Calculated properties

We ran PBEsol+SOC on Y2STeH2 (P-3m1) and found that its effective mass of electrons is 0.26 m_e.
We ran PBEsol+U on ZrMnCu2S4 (Fmm2) and found that its effective mass of electrons is 0.63 m_e.
When C8H10 (P21/c) (at p = 1 GPa) is calculated with OFR2, the effective mass of electrons is 2.08 m_e.
When Ga2BN3 (Imm2) (at p = 5 GPa) is calculated with r2SCAN meta-GGA, the effective mass of electrons is 0.30 m_e.
We ran r2SCAN+rVV10 on MoO3-II (P21/m) (+1.5% shear strain between [100] and [010]) (remark: doubtful: two programs disagree under rev-vdW-DF2) and found that its effective mass of electrons is 1.07 m_e.
When digallium pentatelluride (Ga2Te5) (I4/m) (uniaxially strained by +2% along [100]) is calculated with r2SCAN meta-GGA (remark: doubtful), the effective mass of electrons is 0.21 m_e.
When Ga3Sc2YN6 (Cm) (at the lattice parameters of YSc2In3N6) is calculated with DFT-LDA (remark: doubtful: a control may not isolate what it is meant to, or may not be quite as described), the effective mass of electrons is 0.21 m_e.
When Al2MnGeO6 (R3) is calculated with HISS, the effective mass of electrons is 0.41 m_e.
We ran SCAN on LiSeAsS (Cm) (under biaxial strain of -0.5% in the (100) plane) (remark: doubtful) and found that its effective mass of electrons is 0.11 m_e.
When C4Cl4S3 (P-1) (at p = 4.5 GPa) is calculated with HSE06+D3(BJ), the effective mass of electrons is 0.94 m_e.
When LuOH (R-3m) is calculated with DFT (PBEsol), the effective mass of electrons is 0.70 m_e.
When ZnPb2MgS4 (I-4) is calculated with DFT (PBEsol) (remark: doubtful: the cell's symmetry or starting geometry may have kept it from a lower structure), the effective mass of electrons is 0.48 m_e.
We ran r2SCAN meta-GGA on TiHfYKO6 (F-43m) (at p = 2 GPa) and found that its effective mass of electrons is 0.54 m_e.
We ran MS-PBEl on Pd2GeS6 (C2/m) and found that its effective mass of electrons is 0.83 m_e.
We ran HLE16 on Ag2SbInTe4 (C2) (remark: doubtful) and found that its effective mass of electrons is 0.60 m_e.
We ran r2SCAN meta-GGA on AlLiC4N4 (P-43m) and found that its effective mass of electrons is 1.92 m_e.